Calculated properties

DFT (r2SCAN) run on dolomite-type BaSnB2O6 finished: elastic constant (C15) = -15.9 GPa